Relaxed structures from a DFT study of the reaction O-Ni(acac)* + N2H4 → O-Ni(NHNH2)* + Hacac (co-reactant's ligand exchange; following O-H* + Ni(acac)2 → O-Ni(acac)* + Hacac; the grafted Ni is bonded to one O and one OH of the surface) on α-cristobalite SiO2(101) with 4.9 single silanols per nm²

They can include metastable forms and reference structures, such as a clean host or a free molecule. Learned potentials proposed many of the starting structures, and made any amorphous part.

A slab (C5H26N2NiO66Si32), relaxed in r2SCAN+rVV10 with the first 40 atoms held:
132
Lattice="12.8567 0 0 -2.0524 12.6918 0 0 0 27.5" pbc="T T F"
H 7.08 2.814 6
H 3.353 5.987 6
H -0.375 9.16 6
H 8.755 12.333 6
H 1.73 0.184 6.474
H 10.859 3.357 6.474
H 7.132 6.53 6.474
H 3.405 9.703 6.474
O 5.86 1.102 7.332
O 2.133 4.275 7.332
O 11.262 7.448 7.332
O 7.535 10.621 7.332
Si 6.589 2.542 7.355
Si 2.862 5.715 7.355
Si -0.866 8.888 7.355
Si 8.264 12.061 7.355
Si 2.254 0.294 7.843
O 9.266 0.518 7.774
Si 11.383 3.467 7.843
O 5.539 3.691 7.774
Si 7.656 6.64 7.843
O 1.812 6.864 7.774
Si 3.929 9.813 7.843
O 10.942 10.037 7.774
O 0 2.816 7.898
O 9.129 5.989 7.898
O 5.402 9.162 7.898
O 1.675 12.335 7.898
Si 5.232 0.017 8.345
O 2.383 1.84 8.29
Si 1.505 3.19 8.345
O 11.512 5.013 8.29
Si 10.634 6.363 8.345
O 7.785 8.186 8.29
Si 6.907 9.536 8.345
O 4.058 11.358 8.29
O 7.806 2.577 8.414
O 4.078 5.75 8.414
O 0.351 8.923 8.414
O 9.48 12.096 8.414
Si 1.65 8.068 8.844
Si 9.105 1.717 8.858
O 10.407 2.675 8.863
Si 5.374 4.888 8.852
O 6.678 5.845 8.866
O 2.956 9.017 8.867
Si 10.781 11.239 8.853
O -0.774 12.196 8.863
O 5.273 0.693 9.797
O 1.551 3.849 9.818
O 10.649 6.986 9.837
O 6.895 10.172 9.83
O 5.158 4.289 10.337
O 1.438 7.493 10.341
O 8.933 1.143 10.362
O 10.607 10.667 10.353
Si 4.642 0.434 11.248
O 0.106 2.184 11.211
Si 0.902 3.593 11.265
O 9.234 5.353 11.327
Si 10.025 6.765 11.309
Si 6.313 9.949 11.319
O 1.87 11.683 11.257
O 5.567 8.51 11.359
O 3.573 1.6 11.572
O -0.101 4.804 11.627
O 9.033 7.984 11.671
O 5.283 11.134 11.703
Si 1.977 7.705 11.844
Si 9.437 1.351 11.891
Si 5.672 4.466 11.862
Si -1.695 10.882 11.864
O 7.146 3.839 12.037
O 3.437 7.046 12.043
O -0.218 10.268 12.039
O 10.918 0.747 12.113
O 5.8 6.029 12.239
O -1.595 12.456 12.226
O 5.84 0.54 12.321
Si 12.464 1.129 12.34
O 9.545 2.917 12.267
O 2.132 9.255 12.263
O 2.057 3.589 12.398
Si 8.661 4.266 12.389
O 11.216 6.773 12.41
Si 4.981 7.409 12.386
O 7.536 10.007 12.371
Si 1.313 10.67 12.403
Si 3.364 2.696 12.744
O 4.64 3.687 12.841
Si -0.314 5.928 12.772
Si 8.843 9.149 12.787
Si 5.048 12.324 12.785
O 8.424 0.555 12.872
O 0.953 6.945 12.857
O 10.144 10.105 12.852
O -0.167 1.817 13.807
O 1.595 11.317 13.846
O 8.703 4.871 13.893
O 5.167 8.01 13.881
H 0.743 1.774 14.138
O 3.021 1.928 14.141
H 3.268 0.994 14.201
O -0.537 5.227 14.224
H 9.532 5.238 14.212
H 3.131 9.536 14.224
O 4.63 11.723 14.24
H -0.424 4.27 14.259
O 8.637 8.537 14.277
H 3.665 11.785 14.336
H 7.765 8.163 14.445
H 4.507 7.739 14.557
H 2.181 7.487 14.712
H 10.123 12.265 14.867
N 2.72 9.347 15.14
Ni 0.994 10.166 15.191
O -0.602 11.054 15.188
N 2.852 7.916 15.353
H 9.102 10.951 15.515
C 10 11.548 15.673
H 3.355 9.791 15.803
C -1.658 10.661 15.787
H 2.447 7.747 16.27
O 0.535 8.904 16.416
C 11.107 9.492 16.553
H 9.873 12.1 16.609
C -0.665 8.681 16.828
H 10.139 9.218 16.947
H -0.599 6.571 17.008
C -0.815 7.434 17.643
H 11.037 7.334 18.047
H -0.091 7.432 18.46

A slab (C5H26N2NiO66Si32), relaxed in r2SCAN+rVV10 with the first 40 atoms held:
132
Lattice="12.8567 0 0 -2.0524 12.6918 0 0 0 27.5" pbc="T T F"
H 7.08 2.814 6
H 3.353 5.987 6
H -0.375 9.16 6
H 8.755 12.333 6
H 1.73 0.184 6.474
H 10.859 3.357 6.474
H 7.132 6.53 6.474
H 3.405 9.703 6.474
O 5.86 1.102 7.332
O 2.133 4.275 7.332
O 11.262 7.448 7.332
O 7.535 10.621 7.332
Si 6.589 2.542 7.355
Si 2.862 5.715 7.355
Si -0.866 8.888 7.355
Si 8.264 12.061 7.355
Si 2.254 0.294 7.843
O 9.266 0.518 7.774
Si 11.383 3.467 7.843
O 5.539 3.691 7.774
Si 7.656 6.64 7.843
O 1.812 6.864 7.774
Si 3.929 9.813 7.843
O 10.942 10.037 7.774
O 0 2.816 7.898
O 9.129 5.989 7.898
O 5.402 9.162 7.898
O 1.675 12.335 7.898
Si 5.232 0.017 8.345
O 2.383 1.84 8.29
Si 1.505 3.19 8.345
O 11.512 5.013 8.29
Si 10.634 6.363 8.345
O 7.785 8.186 8.29
Si 6.907 9.536 8.345
O 4.058 11.358 8.29
O 7.806 2.577 8.414
O 4.078 5.75 8.414
O 0.351 8.923 8.414
O 9.48 12.096 8.414
Si 10.78 11.242 8.842
Si 9.098 1.716 8.853
O 10.407 2.667 8.865
Si 5.377 4.893 8.855
O 6.681 5.847 8.864
Si 1.65 8.066 8.855
O 2.955 9.016 8.863
O -0.774 12.195 8.866
O 5.299 0.672 9.808
O 1.557 3.8 9.841
O 10.637 6.984 9.839
O 6.941 10.172 9.825
O 8.857 1.135 10.342
O 10.583 10.671 10.341
O 5.18 4.338 10.359
O 1.442 7.508 10.358
Si 4.626 0.413 11.241
O 0.01 2.213 11.243
O 1.812 11.684 11.225
Si 0.889 3.573 11.289
O 9.22 5.349 11.326
Si 10.014 6.761 11.311
O 5.495 8.525 11.272
Si 6.292 9.938 11.278
O 3.596 1.622 11.532
O -0.071 4.825 11.617
O 5.272 11.145 11.607
O 9.03 7.992 11.675
Si -1.755 10.903 11.848
Si 9.365 1.323 11.867
Si 5.658 4.526 11.896
Si 1.945 7.734 11.882
O 10.837 0.678 12.015
O 7.127 3.9 12.111
O 3.412 7.089 12.084
O -0.28 10.317 12.087
O 9.503 2.886 12.246
O -1.667 12.485 12.236
Si 12.343 1.145 12.339
O 5.769 6.085 12.311
O 2.077 9.29 12.267
O 5.778 0.458 12.374
O 2.02 3.497 12.45
Si 8.669 4.265 12.406
O 11.199 6.765 12.413
Si 4.952 7.472 12.382
O 7.464 9.952 12.392
Si 1.278 10.694 12.408
Si 3.384 2.675 12.742
O 4.604 3.733 12.835
Si -0.326 5.926 12.775
Si 8.808 9.144 12.798
Si 5.019 12.255 12.764
O 8.361 0.535 12.865
O 0.916 6.959 12.868
O 10.072 10.162 12.854
O 12.488 1.857 13.789
O 1.508 11.43 13.818
O 8.809 4.859 13.908
O 5.222 8.087 13.867
H 4.968 9.004 14.034
H -0.67 12.386 13.968
H 3.6 0.922 14.07
O 3.223 1.817 14.125
H -0.397 4.23 14.217
H 9.692 5.091 14.215
O -0.595 5.175 14.195
O 4.711 11.497 14.172
O 8.669 8.538 14.294
H 3.762 11.415 14.357
H 7.852 8.06 14.474
H -0.027 1.413 14.594
H 2.585 6.732 14.879
H -1.707 11.521 14.887
N -0.805 11.998 14.901
Ni 0.493 10.658 15.186
O 1.742 9.334 15.361
H 1.944 0.989 15.707
N 1.079 0.455 15.775
C 2.63 7.217 15.859
H 3.598 7.71 15.928
C 1.523 8.219 15.946
O -0.708 9.993 16.382
H 2.539 6.45 16.625
C 0.341 7.888 16.616
H 1.006 0.088 16.719
H 10.074 8.392 16.798
C -0.707 8.779 16.802
H 0.245 6.89 17.019
C 10.9 8.368 17.513
H 10.981 7.37 17.935
H 10.667 9.084 18.303

A slab (C5H26N2NiO66Si32), relaxed in r2SCAN+rVV10 with the first 40 atoms held:
132
Lattice="12.8567 0 0 -2.0524 12.6918 0 0 0 27.5" pbc="T T F"
H 7.08 2.814 6
H 3.353 5.987 6
H -0.375 9.16 6
H 8.755 12.333 6
H 1.73 0.184 6.474
H 10.859 3.357 6.474
H 7.132 6.53 6.474
H 3.405 9.703 6.474
O 5.86 1.102 7.332
O 2.133 4.275 7.332
O 11.262 7.448 7.332
O 7.535 10.621 7.332
Si 6.589 2.542 7.355
Si 2.862 5.715 7.355
Si -0.866 8.888 7.355
Si 8.264 12.061 7.355
Si 2.254 0.294 7.843
O 9.266 0.518 7.774
Si 11.383 3.467 7.843
O 5.539 3.691 7.774
Si 7.656 6.64 7.843
O 1.812 6.864 7.774
Si 3.929 9.813 7.843
O 10.942 10.037 7.774
O 0 2.816 7.898
O 9.129 5.989 7.898
O 5.402 9.162 7.898
O 1.675 12.335 7.898
Si 5.232 0.017 8.345
O 2.383 1.84 8.29
Si 1.505 3.19 8.345
O 11.512 5.013 8.29
Si 10.634 6.363 8.345
O 7.785 8.186 8.29
Si 6.907 9.536 8.345
O 4.058 11.358 8.29
O 7.806 2.577 8.414
O 4.078 5.75 8.414
O 0.351 8.923 8.414
O 9.48 12.096 8.414
Si 1.648 8.067 8.849
Si 9.104 1.717 8.859
O 10.407 2.673 8.864
Si 5.377 4.89 8.855
O 6.679 5.848 8.864
O 2.956 9.015 8.866
Si 10.783 11.238 8.854
O -0.776 12.197 8.863
O 5.252 0.697 9.794
O 1.538 3.839 9.823
O 10.658 6.998 9.829
O 6.899 10.176 9.83
O 1.427 7.495 10.344
O 8.922 1.15 10.367
O 5.19 4.31 10.353
O 10.612 10.662 10.353
Si 4.605 0.452 11.241
O 0.076 2.185 11.226
Si 0.872 3.595 11.265
O 9.201 5.345 11.253
Si 9.994 6.759 11.274
O 5.506 8.536 11.324
Si 6.276 9.964 11.303
O 1.828 11.703 11.264
O 3.549 1.633 11.557
O -0.138 4.808 11.608
O 8.986 7.97 11.618
O 5.263 11.166 11.671
Si 9.408 1.356 11.902
Si 5.658 4.511 11.891
Si 1.933 7.711 11.864
Si -1.724 10.875 11.877
O 10.885 0.755 12.14
O 7.135 3.913 12.142
O 3.397 7.057 12.059
O -0.245 10.285 12.095
O -1.643 12.449 12.24
O 5.811 0.57 12.304
O 9.518 2.925 12.274
O 5.774 6.079 12.262
O 2.098 9.263 12.259
Si 12.435 1.131 12.358
O 2.02 3.601 12.407
Si 8.679 4.299 12.383
O 11.154 6.773 12.405
Si 4.928 7.446 12.376
O 7.481 9.995 12.385
Si 1.301 10.681 12.424
Si 3.339 2.719 12.74
Si 8.789 9.117 12.748
O 4.607 3.721 12.839
Si -0.368 5.929 12.754
O 0.892 6.941 12.845
O 10.084 10.084 12.829
Si 5.006 12.339 12.768
O 8.384 0.567 12.881
O -0.183 1.811 13.825
O 8.898 4.981 13.851
O 4.994 8.052 13.885
O 1.634 11.34 13.851
O 3.011 1.941 14.133
H 3.285 1.014 14.202
H 0.724 1.743 14.159
H 9.804 4.946 14.184
O -0.68 5.203 14.183
O 8.459 8.43 14.189
H 3.562 11.691 14.21
O 4.542 11.706 14.198
H -0.345 4.305 14.289
H 8.782 7.533 14.327
H 5.858 8.263 14.258
H 3.333 9.456 14.428
H 10.089 12.154 14.824
Ni 1.047 10.167 15.187
O -0.572 11.032 15.182
H 2.598 8.341 15.346
N 2.751 9.344 15.257
H 9.109 10.897 15.628
C 10.024 11.486 15.677
C -1.628 10.598 15.752
H 3.978 10.623 16.158
O 0.586 8.859 16.371
N 3.591 9.71 16.382
C 11.142 9.395 16.462
H 9.981 12.099 16.582
C -0.616 8.597 16.742
H -0.555 6.482 16.847
H 10.175 9.097 16.841
H 2.961 9.828 17.17
C -0.762 7.323 17.515
H 11.094 7.212 17.929
H -0.026 7.29 18.319

A slab (C5H26N2NiO66Si32), relaxed in r2SCAN+rVV10 with the first 40 atoms held:
132
Lattice="12.8567 0 0 -2.0524 12.6918 0 0 0 27.5" pbc="T T F"
H 7.08 2.814 6
H 3.353 5.987 6
H -0.375 9.16 6
H 8.755 12.333 6
H 1.73 0.184 6.474
H 10.859 3.357 6.474
H 7.132 6.53 6.474
H 3.405 9.703 6.474
O 5.86 1.102 7.332
O 2.133 4.275 7.332
O 11.262 7.448 7.332
O 7.535 10.621 7.332
Si 6.589 2.542 7.355
Si 2.862 5.715 7.355
Si -0.866 8.888 7.355
Si 8.264 12.061 7.355
Si 2.254 0.294 7.843
O 9.266 0.518 7.774
Si 11.383 3.467 7.843
O 5.539 3.691 7.774
Si 7.656 6.64 7.843
O 1.812 6.864 7.774
Si 3.929 9.813 7.843
O 10.942 10.037 7.774
O 0 2.816 7.898
O 9.129 5.989 7.898
O 5.402 9.162 7.898
O 1.675 12.335 7.898
Si 5.232 0.017 8.345
O 2.383 1.84 8.29
Si 1.505 3.19 8.345
O 11.512 5.013 8.29
Si 10.634 6.363 8.345
O 7.785 8.186 8.29
Si 6.907 9.536 8.345
O 4.058 11.358 8.29
O 7.806 2.577 8.414
O 4.078 5.75 8.414
O 0.351 8.923 8.414
O 9.48 12.096 8.414
Si 9.109 1.722 8.848
Si 1.646 8.066 8.848
O 10.407 2.68 8.863
Si 5.377 4.892 8.855
O 6.679 5.849 8.864
O 2.957 9.011 8.867
Si 10.778 11.237 8.853
O -0.775 12.192 8.863
O 5.258 0.626 9.841
O 1.542 3.85 9.812
O 10.66 7.01 9.822
O 6.924 10.147 9.837
O 1.406 7.492 10.339
O 10.558 10.665 10.345
O 8.95 1.152 10.35
O 5.197 4.325 10.361
O 0.112 2.165 11.215
O 9.154 5.393 11.232
Si 4.622 0.389 11.308
Si 0.879 3.589 11.252
Si 9.983 6.784 11.262
Si 6.286 9.953 11.301
O 1.791 11.671 11.327
O 5.479 8.548 11.355
O 3.615 1.617 11.621
O -0.151 4.787 11.587
O 8.992 8.005 11.611
O 5.294 11.189 11.604
Si 9.448 1.412 11.869
Si 5.659 4.532 11.9
Si 1.901 7.692 11.862
Si 11.098 10.864 11.862
O 3.367 7.034 12.04
O -0.3 10.217 12.021
O 10.908 0.792 12.145
O 9.556 2.986 12.211
O 7.135 3.931 12.165
O -1.632 12.432 12.232
O 5.757 6.099 12.288
O 2.05 9.235 12.294
O 5.805 0.437 12.421
Si 12.469 1.126 12.363
O 2.04 3.615 12.374
Si 8.683 4.332 12.366
O 11.139 6.755 12.396
Si 4.883 7.452 12.386
O 7.458 9.981 12.413
Si 1.214 10.64 12.458
Si -0.393 5.896 12.741
O 8.384 0.677 12.835
Si 3.344 2.735 12.759
O 0.87 6.907 12.845
Si 8.781 9.12 12.771
O 10.051 10.114 12.847
Si 5.109 12.312 12.753
O 4.618 3.739 12.854
O -0.128 1.812 13.821
O 8.918 4.992 13.842
O 4.878 8.051 13.908
O 1.306 11.23 13.921
H 0.787 1.758 14.138
O 2.952 2.048 14.173
H 9.834 4.977 14.153
O -0.725 5.154 14.155
O 8.476 8.405 14.198
H 5.67 8.512 14.206
O 5.034 11.511 14.165
H -0.382 4.26 14.267
H 8.727 7.48 14.291
H 3.483 1.293 14.504
H 3.039 8.926 14.493
H 5.959 2.496 14.695
H 1.414 8.973 14.782
H 5.224 12.016 14.965
N 2.325 9.165 15.187
O 4.662 0.246 15.395
Ni 2.452 11.072 15.352
C 5.68 2.351 15.743
H 4.711 2.835 15.874
C 5.572 0.886 16.027
H 2.928 7.488 16.08
H 6.424 2.829 16.375
N 2.464 8.346 16.365
O 3.55 10.798 16.798
C 6.469 0.297 16.928
H 3.108 8.85 16.967
C 4.349 11.648 17.312
H 7.194 0.933 17.414
H 5.869 10.308 17.953
C 5.257 11.108 18.374
H 5.906 11.876 18.788
H 4.658 10.671 19.175

A slab (H18N2NiO64Si32), relaxed in r2SCAN+rVV10 with the first 40 atoms held:
117
Lattice="12.8567 0 0 -2.0524 12.6918 0 0 0 27.5" pbc="T T F"
H 7.08 2.814 6
H 3.353 5.987 6
H -0.375 9.16 6
H 8.755 12.333 6
H 1.73 0.184 6.474
H 10.859 3.357 6.474
H 7.132 6.53 6.474
H 3.405 9.703 6.474
O 5.86 1.102 7.332
O 2.133 4.275 7.332
O 11.262 7.448 7.332
O 7.535 10.621 7.332
Si 6.589 2.542 7.355
Si 2.862 5.715 7.355
Si -0.866 8.888 7.355
Si 8.264 12.061 7.355
Si 2.254 0.294 7.843
O 9.266 0.518 7.774
Si 11.383 3.467 7.843
O 5.539 3.691 7.774
Si 7.656 6.64 7.843
O 1.812 6.864 7.774
Si 3.929 9.813 7.843
O 10.942 10.037 7.774
O 0 2.816 7.898
O 9.129 5.989 7.898
O 5.402 9.162 7.898
O 1.675 12.335 7.898
Si 5.232 0.017 8.345
O 2.383 1.84 8.29
Si 1.505 3.19 8.345
O 11.512 5.013 8.29
Si 10.634 6.363 8.345
O 7.785 8.186 8.29
Si 6.907 9.536 8.345
O 4.058 11.358 8.29
O 7.806 2.577 8.414
O 4.078 5.75 8.414
O 0.351 8.923 8.414
O 9.48 12.096 8.414
Si 9.103 1.717 8.856
O 10.406 2.672 8.866
Si 5.377 4.892 8.859
O 6.681 5.846 8.864
Si 1.65 8.07 8.86
O 2.96 9.014 8.862
Si 10.781 11.238 8.855
O -0.778 12.198 8.862
O 5.265 0.687 9.801
O 1.522 3.814 9.834
O 10.639 6.988 9.832
O 6.942 10.177 9.821
O 8.898 1.141 10.357
O 5.181 4.351 10.373
O 1.447 7.551 10.378
O 10.594 10.665 10.353
Si 4.545 0.407 11.212
O -0.01 2.201 11.245
O 5.494 8.482 11.221
Si 6.258 9.911 11.247
O 1.745 11.672 11.152
Si 0.833 3.587 11.271
O 9.171 5.337 11.268
Si 9.961 6.754 11.272
O 3.527 1.622 11.516
O -0.142 4.833 11.595
O 8.95 7.971 11.602
O 5.206 11.102 11.553
Si 9.343 1.337 11.903
Si 5.604 4.535 11.927
Si 1.894 7.787 11.922
Si 11.074 10.889 11.889
O 10.815 0.749 12.172
O 7.084 3.954 12.197
O 3.365 7.159 12.159
O -0.31 10.315 12.151
O -1.709 12.464 12.247
O 5.734 0.47 12.321
O 9.426 2.9 12.296
O 2.028 9.333 12.346
Si 12.364 1.14 12.38
O 1.973 3.549 12.421
Si 8.639 4.305 12.409
O 5.691 6.093 12.357
O 11.116 6.777 12.404
Si 4.913 7.505 12.388
O 7.404 9.966 12.386
Si 1.235 10.758 12.429
Si 3.305 2.674 12.727
Si -0.397 5.942 12.749
Si 8.735 9.108 12.74
Si 4.952 12.245 12.661
O 8.296 0.507 12.836
O 4.554 3.703 12.84
O 10.006 10.099 12.825
O 0.844 6.969 12.851
O 1.503 11.6 13.744
O -0.254 1.816 13.847
O 5.144 8.287 13.813
O 8.898 4.979 13.872
H 3.199 0.863 14.01
O 3.036 1.827 14.093
H 4.716 10.48 14.053
O 4.527 11.435 14.052
H 0.647 1.733 14.187
H 9.819 4.971 14.169
O -0.735 5.193 14.158
H 6.051 8.257 14.15
O 8.371 8.4 14.164
H -0.369 4.312 14.287
H 8.761 7.538 14.342
Ni 2.812 11.856 15.04
H 3.636 0.629 16.371
N 1.913 12.365 16.537
N 3.31 12.455 16.716
H 5.773 0.687 16.828
H 3.652 11.797 17.407

A slab (H18N2NiO64Si32, net moment 2 μB), relaxed in r2SCAN+rVV10 with the first 40 atoms held:
117
Lattice="12.8567 0 0 -2.0524 12.6918 0 0 0 27.5" pbc="T T F"
H 7.08 2.814 6
H 3.353 5.987 6
H -0.375 9.16 6
H 8.755 12.333 6
H 1.73 0.184 6.474
H 10.859 3.357 6.474
H 7.132 6.53 6.474
H 3.405 9.703 6.474
O 5.86 1.102 7.332
O 2.133 4.275 7.332
O 11.262 7.448 7.332
O 7.535 10.621 7.332
Si 6.589 2.542 7.355
Si 2.862 5.715 7.355
Si -0.866 8.888 7.355
Si 8.264 12.061 7.355
Si 2.254 0.294 7.843
O 9.266 0.518 7.774
Si 11.383 3.467 7.843
O 5.539 3.691 7.774
Si 7.656 6.64 7.843
O 1.812 6.864 7.774
Si 3.929 9.813 7.843
O 10.942 10.037 7.774
O 0 2.816 7.898
O 9.129 5.989 7.898
O 5.402 9.162 7.898
O 1.675 12.335 7.898
Si 5.232 0.017 8.345
O 2.383 1.84 8.29
Si 1.505 3.19 8.345
O 11.512 5.013 8.29
Si 10.634 6.363 8.345
O 7.785 8.186 8.29
Si 6.907 9.536 8.345
O 4.058 11.358 8.29
O 7.806 2.577 8.414
O 4.078 5.75 8.414
O 0.351 8.923 8.414
O 9.48 12.096 8.414
Si 9.107 1.719 8.854
O 10.407 2.676 8.866
Si 5.379 4.894 8.855
O 6.681 5.849 8.863
Si 1.649 8.063 8.852
O 2.953 9.019 8.863
Si 10.779 11.236 8.854
O -0.776 12.194 8.864
O 5.201 0.667 9.823
O 1.526 3.838 9.819
O 10.658 7.006 9.823
O 6.942 10.189 9.819
O 1.461 7.461 10.338
O 10.575 10.655 10.346
O 8.933 1.146 10.361
O 5.207 4.341 10.365
O 0.091 2.171 11.249
O 9.208 5.345 11.243
O 5.473 8.52 11.208
Si 4.553 0.449 11.287
Si 0.859 3.598 11.262
Si 9.991 6.765 11.264
Si 6.273 9.925 11.253
O 1.735 11.724 11.32
O -0.175 4.799 11.584
O 8.967 7.968 11.597
O 5.25 11.13 11.599
O 3.578 1.67 11.682
Si 9.424 1.362 11.891
Si 5.673 4.564 11.901
Si 1.935 7.704 11.869
Si 11.086 10.852 11.874
O 3.41 7.088 12.12
O -0.313 10.217 12.086
O 10.892 0.764 12.16
O 7.141 3.947 12.169
O 2.066 9.266 12.204
O -1.653 12.42 12.241
O 5.8 0.491 12.336
O 9.508 2.925 12.274
O 5.803 6.133 12.278
Si 12.452 1.116 12.384
O 2.011 3.649 12.389
Si 8.693 4.313 12.387
O 11.146 6.787 12.396
Si 4.945 7.497 12.357
O 7.42 9.95 12.391
Si 1.221 10.637 12.437
Si -0.384 5.923 12.735
Si 8.75 9.092 12.744
Si 5.035 12.295 12.687
O 8.375 0.558 12.846
Si 3.335 2.816 12.816
O 0.889 6.913 12.824
O 10.017 10.087 12.831
O 4.621 3.804 12.857
O 5.158 8.24 13.802
O -0.154 1.779 13.851
O 8.943 4.99 13.851
O 1.437 11.192 13.903
O 4.667 11.562 14.14
H 0.758 1.748 14.177
H 9.863 4.974 14.154
O -0.737 5.198 14.153
H 6.059 8.188 14.15
O 8.394 8.372 14.163
H 4.845 10.608 14.17
O 2.987 2.214 14.268
H -0.308 4.355 14.336
H 8.765 7.496 14.316
H 3.737 1.856 14.828
Ni 2.726 12.045 14.845
H 6.028 1.608 15.088
N 5.173 1.161 15.412
N 5.52 0.227 16.469
H 6.515 0.173 16.654
H 5.022 0.441 17.326

A slab (H18N2NiO64Si32), relaxed in r2SCAN+rVV10 with the first 40 atoms held:
117
Lattice="12.8567 0 0 -2.0524 12.6918 0 0 0 27.5" pbc="T T F"
H 7.08 2.814 6
H 3.353 5.987 6
H -0.375 9.16 6
H 8.755 12.333 6
H 1.73 0.184 6.474
H 10.859 3.357 6.474
H 7.132 6.53 6.474
H 3.405 9.703 6.474
O 5.86 1.102 7.332
O 2.133 4.275 7.332
O 11.262 7.448 7.332
O 7.535 10.621 7.332
Si 6.589 2.542 7.355
Si 2.862 5.715 7.355
Si -0.866 8.888 7.355
Si 8.264 12.061 7.355
Si 2.254 0.294 7.843
O 9.266 0.518 7.774
Si 11.383 3.467 7.843
O 5.539 3.691 7.774
Si 7.656 6.64 7.843
O 1.812 6.864 7.774
Si 3.929 9.813 7.843
O 10.942 10.037 7.774
O 0 2.816 7.898
O 9.129 5.989 7.898
O 5.402 9.162 7.898
O 1.675 12.335 7.898
Si 5.232 0.017 8.345
O 2.383 1.84 8.29
Si 1.505 3.19 8.345
O 11.512 5.013 8.29
Si 10.634 6.363 8.345
O 7.785 8.186 8.29
Si 6.907 9.536 8.345
O 4.058 11.358 8.29
O 7.806 2.577 8.414
O 4.078 5.75 8.414
O 0.351 8.923 8.414
O 9.48 12.096 8.414
Si 5.382 4.897 8.846
Si 1.649 8.06 8.849
Si 9.101 1.717 8.852
O 10.408 2.668 8.869
O 6.681 5.854 8.861
O 2.95 9.018 8.861
Si 10.783 11.237 8.859
O -0.777 12.2 8.863
O 5.175 0.68 9.82
O 1.534 3.805 9.836
O 10.667 7.005 9.823
O 6.949 10.207 9.811
O 1.463 7.404 10.31
O 8.867 1.144 10.351
O 5.236 4.337 10.351
O 10.621 10.671 10.365
O 5.474 8.542 11.178
Si 6.282 9.939 11.246
Si 4.57 0.48 11.307
O 0.096 2.183 11.319
Si 0.893 3.596 11.298
O 9.278 5.305 11.253
Si 10.021 6.746 11.271
O 1.761 11.758 11.382
O -0.136 4.806 11.603
O 8.975 7.93 11.61
O 5.252 11.133 11.606
O 3.594 1.689 11.748
Si 1.968 7.681 11.825
Si 9.404 1.316 11.867
Si 5.725 4.602 11.872
Si -1.732 10.844 11.902
O 10.874 0.677 12.007
O 3.442 7.056 12.074
O 2.107 9.253 12.065
O -0.265 10.247 12.148
O 7.178 3.956 12.155
O 5.877 6.174 12.221
O 5.848 0.564 12.312
O 9.524 2.87 12.282
Si 4.966 7.502 12.319
O -1.669 12.41 12.32
Si 12.396 1.087 12.367
O 2.04 3.653 12.43
Si 8.737 4.278 12.389
O 11.181 6.795 12.397
O 7.441 9.94 12.373
Si 1.301 10.61 12.466
Si -0.344 5.94 12.742
Si 8.763 9.075 12.737
Si 5.021 12.298 12.69
Si 3.401 2.872 12.85
O 4.643 3.907 12.829
O 0.93 6.93 12.82
O 10.045 10.052 12.828
O 8.4 0.509 12.868
O 12.526 1.792 13.836
O 5.148 8.236 13.772
O 8.99 4.947 13.857
O 1.624 10.991 13.954
H 9.913 4.947 14.149
H 6.049 8.217 14.123
H 4.639 10.594 14.121
O 4.535 11.559 14.106
O -0.688 5.227 14.17
O 8.398 8.376 14.166
H 8.763 7.499 14.325
O 3.316 2.409 14.381
H -0.21 4.416 14.372
H 12.581 1.208 14.594
H 3.086 1.539 14.771
Ni 2.734 12.097 14.876
H 5.066 1.707 15.841
N 3.63 0.303 15.935
N 4.956 0.747 16.161
H 1.318 12.373 16.703
H 5.341 0.596 17.088
